When Ag2BeBr4 in I-42m is calculated with r2SCAN+rVV10, the computed band gap is 2.81 eV.